Simulation summary

At the DFT (PBEsol) level, LaInGa (space group No. 187) shows a cell length a of 4.510 angstrom, a cell parameter along the c axis of 4.379 angstrom, a mass per unit volume of 6.965 g/cm³, an average nearest-neighbor distance ⟨dNN⟩ of 2.870 angstrom, a minimum first-shell coordination distance d_min of In of 2.604 angstrom and a longest In–neighbour distance in the first coordination sphere of 2.604 angstrom.